DFT results

* a-HfO₂ with a surface OH coverage of 6.7 per nm², reaction O-[C3H9Si]* + HfCpCl3 → O-Hf(C5H5)Cl2* + [C3H9Si]Cl (HfCpCl3 = trichloro(cyclopentadienyl)hafnium) at a full inhibitor layer of (dimethylamino)trimethylsilane (bound by SiMe3(NMe2) + H* → SiC3H9* + C2H7N; 2.5 per nm²), at a gas pressure of 10 Pa, in a 1.19 nm² simulation cell: transition-state theory on r2SCAN+rVV10 (remark: not checked against measurements; one patch of a glass that a learned potential made; with estimated vibrations) base-10 logarithm of the Arrhenius A factor for reaction from the adsorbed precursor state in s⁻¹ at 250 °C 10.7, log10(k/s⁻¹) from the adsorbed state at 250 °C -11.4
* clean (111) facet of Cu, reaction [C4H10Si]H* + Ru(EtCp)2 → [C4H10Si]Ru(EtCp)* + EtCpH (Ru(EtCp)2 = bis(ethylcyclopentadienyl)ruthenium) at a full inhibitor layer of butylsilane (bound by SiH3(nBu) → SiC4H11* + ½ H2; 6.1 per nm²), at a gas pressure of 10 Pa, in a 1.48 nm² simulation cell: transition-state theory on r2SCAN+rVV10 (remark: not checked against measurements; from a constrained structure, not a true saddle; with estimated vibrations) base-10 logarithm of the Arrhenius A factor for reaction from the adsorbed precursor state in s⁻¹ at 250 °C 13.9, log10(k/s⁻¹) from the adsorbed state at 250 °C -82.5